- KSbBr4 [C2/c, no. 15]: HSE computed least direct gap 3.61 eV, computed band gap with spin-orbit coupling 3.32 eV, computed least direct gap with spin-orbit coupling 3.37 eV
- Hf3Co [Cmcm, no. 63]: r²SCAN bulk modulus 118 GPa
- YNiRuP2 [I-4m2, no. 119]: r²SCAN computed band gap 0.00 eV
- Sr2Pt4SnSi3 [P-4m2, no. 115]: r²SCAN electrons per atom (filled shells, Si 3p) 3.0, band centre from the Fermi level (filled shells, Si 3p) -3.82 eV
- AgAu6Ga [Amm2]: r²SCAN resistivity times mean free path along worst axis 14.8 ×10⁻¹⁶ Ω m²
- CsTcF8 [P4/nmm, no. 129]: r²SCAN electrons per atom (filled shells, Cs 5p) 6.0, band centre from the valence band top (filled shells, Cs 5p) -3.68 eV, electrons per atom (filled shells, Tc 4d) 3.8, band centre from the valence band top (filled shells, Tc 4d) -5.38 eV, electrons per atom (filled shells, F 2p) 5.4, band centre from the valence band top (filled shells, F 2p) -2.07 eV
- PbCdGe2Cl8 [P-1]: r2SCAN+rVV10 mean Bader charge (Pb) 1.35 e, mean Bader charge (Cd) 1.24 e, mean Bader charge (Ge) 1.20 e, mean Bader charge (Cl) -0.62 e
- PdPtCuSn [I-4m2, no. 119]: r²SCAN field gradient Vzz (Pd) 4.98 ×10²¹ V/m², field gradient's asymmetry (Pd) 0.00, quadrupole coupling size (Pd) 79.5 MHz, highest NQR line (Pd) 23.9 MHz, field gradient Vzz (Cu) -3.15 ×10²¹ V/m², field gradient's asymmetry (Cu) 0.00
- Ta3Nb3Sb2 [Pmm2]: r²SCAN plasma frequency 2.41 eV, rms Fermi velocity 3.66 ×10⁵ m/s, resistivity times mean free path 32.3 ×10⁻¹⁶ Ω m², lowest plasma frequency 2.38 eV, highest plasma frequency 2.45 eV, resistivity times mean free path along best axis 30.9 ×10⁻¹⁶ Ω m²
- BaPdAl3 [Cmcm, no. 63]: r²SCAN absorption of a small sphere in water (400 to 700 nm) 22 μm²/μm³, absorption of a small sphere in water (700 to 1350 nm) 5.3 μm²/μm³
- Sc4HfRu5 [P4/mmm]: r²SCAN unscreened plasma energy of free electrons 6.65 eV, least unscreened plasma energy over polarisations 6.26 eV, lowest plasmon 11.52 eV, sunlight absorbed by an opaque piece 42 %, daylight through a 10 nm film 31 %, width of hyperbolic range 0.00 eV
- LaY2Mg3Ir3 [Amm2, no. 38]: r²SCAN resistivity times mean free path along worst axis 25.6 ×10⁻¹⁶ Ω m²
- FrBi2Cl7 [Cmmm, no. 65]: r2SCAN+rVV10 shifted to the HSE06 gap refractive index at 589 nm (along a) 2.15, refractive index at 589 nm (along b) 2.21, refractive index at 589 nm (along c) 2.36
- Ca4NF5 [Immm, no. 71]: r²SCAN gap slope with pressure 38.7 meV/GPa, computed gap slope with log volume -2.79 eV, computed least direct gap slope with log volume -2.79 eV, hydrostatic bulk modulus 72.2 GPa
- CaAg2Ge2 [I4/mmm, no. 139]: r²SCAN nearest neighbours (Ge–Ge) 2.39 Å, nearest neighbours (Ag–Ge) 2.65 Å, nearest neighbours (Ca–Ge) 3.28 Å
- Ba2CaPt4Sn3 [P-4m2, no. 115]: r²SCAN plasma frequency 3.40 eV, rms Fermi velocity 4.18 ×10⁵ m/s, resistivity times mean free path 19.9 ×10⁻¹⁶ Ω m², lowest plasma frequency 2.64 eV, highest plasma frequency 3.73 eV, resistivity times mean free path along best axis 17.0 ×10⁻¹⁶ Ω m²
- Ba2Ti2Fe2As4O [I4/mmm]: r²SCAN field gradient Vzz (Ba) -4.45 ×10²¹ V/m², field gradient's asymmetry (Ba) 0.39, quadrupole coupling size (Ba) 25.4 MHz, highest NQR line (Ba) 13.0 MHz, field gradient Vzz (Ti) 7.61 ×10²¹ V/m², field gradient's asymmetry (Ti) 0.16
- Cs3Ag2CdCl9 [P-3m1, no. 164]: r2SCAN+rVV10 plasma frequency 1.65 eV, rms Fermi velocity 3.49 ×10⁵ m/s, resistivity times mean free path 68.8 ×10⁻¹⁶ Ω m², lowest plasma frequency 1.40 eV, highest plasma frequency 1.76 eV, resistivity times mean free path along best axis 61.6 ×10⁻¹⁶ Ω m²
- Ca2Ga5Al3 [P-4m2, no. 115]: r²SCAN plasma frequency 4.68 eV, rms Fermi velocity 9.65 ×10⁵ m/s, resistivity times mean free path 23.4 ×10⁻¹⁶ Ω m², lowest plasma frequency 2.32 eV, highest plasma frequency 5.49 eV, resistivity times mean free path along best axis 17.3 ×10⁻¹⁶ Ω m²
- CH3O3PPb [R-3, no. 148]: r2SCAN+rVV10 mean electron effective mass 1.50 m_e
- CsTl(SeO4)2 [R-3, no. 148]: r²SCAN electrons per atom (filled shells, Cs 5p) 6.0, band centre from the valence band top (filled shells, Cs 5p) -5.05 eV, electrons per atom (filled shells, Tl 6s) 0.7, band centre from the valence band top (filled shells, Tl 6s) -5.53 eV, electrons per atom (filled shells, Tl 6p) 0.7, band centre from the valence band top (filled shells, Tl 6p) -4.04 eV
- YAuSnS3 [Cmcm, no. 63]: r²SCAN electron mass (along a) 0.41 m_e, electron mass (along c) 0.45 m_e, electron mass (along b) 0.49 m_e
- Na3Ca2EuBiSb2 [Amm2, no. 38]: r2SCAN+rVV10 band centre from the valence band top (filled shells, Bi 6p) -2.04 eV, electrons per atom (filled shells, Sb 5s) 1.7, band centre from the valence band top (filled shells, Sb 5s) -9.06 eV, electrons per atom (filled shells, Sb 5p) 4.6, band centre from the valence band top (filled shells, Sb 5p) -2.16 eV
- TlHgAsS3 [Cmce, no. 64]: r2SCAN+rVV10 electron density of states mass 0.61 m_e, effective density of conduction states at 300 K 1.2e+19 per cm³, distance to the next conduction band 0.31 eV, hole mass 1.5 m_e, hole density of states mass 2.1 m_e, effective density of valence states at 300 K 7.9e+19 per cm³
- Co3RhSb4 [P2/m]: r²SCAN volume 17.4 Å³/atom
- C4H8Cl2CoO2 [C2/c, no. 15]: r2SCAN+rVV10 formation energy -0.48 eV/atom
- AuRh2Se4 [Fd-3m, no. 227]: r²SCAN interband ε2 (0.5 eV) 34, interband ε2 (0.75 eV) 10, interband ε2 (1 eV) 7.6, interband ε2 (1.25 eV) 12, interband ε2 (1.5 eV) 18, interband ε2 (2 eV) 14
- MnCrO3 [P-1, no. 2]: r2SCAN+U computed band gap 1.28 eV
- FeCo2Al8 [Immm, no. 71]: r²SCAN elastic constant (C11) 277 GPa, elastic constant (C12) 66.6 GPa, elastic constant (C13) 101 GPa, elastic constant (C22) 174 GPa, elastic constant (C23) 101 GPa, elastic constant (C33) 199 GPa
- Zr4Cu3P8 [P-4m2, no. 115]: r²SCAN mean Bader basin volume (Zr) 12.9 Å³, mean Bader basin volume (Cu) 11.8 Å³, mean Bader basin volume (P) 18.6 Å³
- Ca2PdP2 [C2/m, no. 12]: r²SCAN nearest neighbours (P–P) 2.26 Å, nearest neighbours (Pd–P) 2.42 Å, nearest neighbours (Ca–P) 2.87 Å
- ZnS [P3m1, no. 156]: r²SCAN gap slope with pressure 58.9 meV/GPa, computed gap slope with log volume -4.63 eV, computed least direct gap slope with log volume -4.63 eV, hydrostatic bulk modulus 78.5 GPa; vs lab value: ZnS (phase not stated): pressure slope of the gap = 57 meV/GPa (direct gap E0); ZnS (sphalerite, F-43m): bulk modulus = 77.1 GPa (298 K, adiabatic)